DFT results

## am-InGaZnO$_4$, O atom (bonded to 2 Ga and 2 Zn; to 2 Ga and 1 Zn without the defect; 3.10 Å from the defect) at an O vacancy holding two H (charge +2; as one H on metal and a hydroxyl; the missing O was bonded to 1 In, 1 Ga and 1 Zn; nearest metals Zn at 1.9 Å, Ga at 2.0 Å, In at 2.5 Å, Ga at 2.7 Å and Ga at 3.1 Å)
r2SCAN results
remark: such values missed their lab check; a learned potential made the glass
quadrupole coupling C_Q of ¹⁷O: 2.14 MHz
field-gradient asymmetry η: 0.56